First-principles data

Ca2AgAu3Ge2S4Se4 (space group P2, #3) by HSE → average distance between Au and its 2 nearest neighbours 2.358 angstrom, average distance between Ag and its 2 nearest neighbours 2.509 angstrom
AuHgS (space group C2/m, #12) by r²SCAN (remark: doubtful: two programs disagree under PBEsol) → average distance between Au and its 2 nearest neighbours 2.310 angstrom